DFT results

r2SCAN+rVV10 predicts that the reaction SiH4(g) → SiH3* + H* (dissociative adsorption) at two neighbouring rebonded atoms at a step's foot (bare Si and bare Si) on otherwise H-covered Si(001)-2×1 with rebonded SB steps (4.73 nm² cell) (remark: not checked against measurements) has a reactant adsorption energy (negative if bound) of -0.21 eV and an energy of reaction, from isolated reactants to product of -2.49 eV.

ωB97M-V//r2SCAN+rVV10 predicts that the reaction O-H* + SiPh(OMe)3 → O-Si(OMe)3* + C6H6 (first ligand exchange) on hydroxylated α-cristobalite SiO2(101) with 4.9 single silanols per nm² (1.63 nm² cell) (remark: not checked against measurements) has a reactant adsorption energy (negative if bound) of -1.17 eV, a reaction energy after desorption of the gaseous product, relative to the separated reactants of -2.02 eV, a reaction energy from separated reactants to adsorbed products, before desorption of -2.27 eV and an energy required to desorb the gaseous product of 0.26 eV.